compound & space group & system & functional & density of electronic states g(E) within roughly 0.2 eV on either side of the Fermi level [states/eV per atom] \\
\hline
orthorhombic In$_4$GaAs$_3$Sb$_2$ & Imm2, #44 & +2.25% (010) biaxial strain & BLYP & 0.570 \\